First-principles data

Within optB88-vdW, a neutral In vacancy (VIn) (site 1 of 3) in trigonal Au₄In₃SbSn₂ (space group P3m1) (cell size N_atoms = 30) is found to have a density of states within about 0.4 eV of the Fermi energy of 0.404 states/eV per atom.

Within DFT-PBEsol, Fe substituting for Co (site 3 of 3) in Co3Ni5Cu2 (space group P3m1) (8.33% Fe) is found to have a density of states within about 0.4 eV of the Fermi energy of 1.058 states/eV per atom, a spin polarisation near the Fermi level of -64.09 %, a total magnetic moment per cell of 34 μ_B and a maximum local spin moment of 2.622 μ_B.